With HSE (33% exact exchange) defect energies in mass action, we obtain for GaP, doped with 10^19.45 cm⁻³ Zn, grown at 950 °C with anion share 0.5 and 10^0 bar of hydrogen, annealed at 550 °C a log10 of the p-type carrier density in 1/cm³ of 19.33 and a supersaturation (μ − μ_sat) of -0.00966 eV. With r2SCAN, we obtain for the (112) surface plane of MoB-type tungsten monoboride a surface energy of 2.43 J/m². Calculations on the (100) surface plane of rocksalt zirconium nitride with r2SCAN yield a vacuum work function of 2.10 eV. Experimentally, ZrN (Fm-3m) has a work function of 3.9 eV. With r2SCAN, we obtain for the H interstitial (H_i) in Zr6Cu16Al7 [Fm-3m, #225] a H–host binding energy for a single guest atom of 0.67 eV, an effective volume of one added hydrogen atom of -0.3 Å^3 and a ΔM_tot of the cell on adding one H atom of 0.00 μ_B. With r2SCAN, we obtain for NaVO2(OH)2 [Fdd2] an EST (electron) of 1.33 eV, a self-trapped electron level depth of 3.57 eV and a depth of the self-trapped electron level on V of 3.57 eV. Calculations on CsPd2BiSb [I4mm, #107] with PBE yield a volume of 32.0 Å³/atom. With r2SCAN, we obtain for rocksalt lead telluride [Fm-3m, #225] a net magnetization of 0.00 μB per atom. Calculations on Cu5TeCl3 [R3m, #160] with r2SCAN+rVV10 yield a crystal density of 5.22 g/cm^3, a formation energy with respect to competing phases of 204 meV/atom and an atomisation energy per atom of 3.25 eV/atom. Calculations on BaHfSi3O9 [P-6c2, #188] with r2SCAN yield a net magnetization of 0.00 μB per atom. Calculations on BeSiO3 [Aem2, #39] with PBEsol yield a net magnetization of 0.00 μB per atom. With r2SCAN+rVV10, we obtain for the (001) surface plane of RbCu2Si [Cmmm, #65] (alternative slab cut) a surface energy of 0.68 J/m². Calculations on GaSe, doped with 10^17.45 cm⁻³ Be, grown at 750 °C with anion share 1 with r2SCAN yield a log10 of the p-type carrier density in 1/cm³ of 16.70, an acceptor binding energy of 0.178 eV, a log10 of the solubility limit in cm⁻³ of 17.78 and a supersaturation (μ − μ_sat) of -0.117 eV.